Computed values

NaLiZnTe2 (P3m1), +3% biaxial strain in the (0001) plane by HSE06 → volume 27.6 Å³ per atom
ordered HfS$_{1.5}$Te$_{0.5}$ (C2/m), -1% [010] uniaxial strain by r²SCAN+D3(BJ) → volume 24.3 Å³ per atom
Mo$_{2}$NbPt$_{2}$Si$_{6}$ (Cm) by HSE06 → density of states within about 0.4 eV of the Fermi level 0.355 states/eV per atom
ScSe$_{3}$Si (R$\bar{3}$), biaxial ε$_{∥}$ = +1.5%, (0001) plane by r²SCAN+D3(BJ) → calculated smallest direct gap 1.616 eV